Computed values

harmonic transition-state theory on RPBE//rev-vdW-DF2 gives the reaction Ti(N(CH3)2)2Cl2* + SiCl3* → Ti(N(CH3)2)2Cl* + SiCl4* on Si/Ti-terminated C54-TiSi2(131) (axes a < b < c) (remark: close to its periodic image, so may depend on the cell's size; only an estimate, as no saddle converged; further bonds break past the saddle) a common logarithm of the rate constant of the forward reaction in s⁻¹ per site, at 200 °C and unit coverages of 0.6, a common logarithm of the rate constant of the forward reaction in s⁻¹ per site, at 300 °C and unit coverages of 2.9, a common logarithm of the rate constant of the forward reaction in s⁻¹ per site, at 400 °C and unit coverages of 4.6 and a log10 of the backward rate constant in site⁻¹ s⁻¹ at 300 °C and unit coverages of 9.8.